Calculated properties

According to LDA, IrNi5 [#189] has a density of states within about 0.2 eV of the Fermi energy of 1.675 states/eV per atom, a near-EF spin polarization of -49.95 % and a largest on-site spin moment of 0.691 μB.

According to r2SCAN, a (110) film of Sc4Ru3Si (about 9 Å thick (on the ordered crystal's own axes), with Ir for the outermost Ru) has a calculated bandgap energy of 0.00 eV.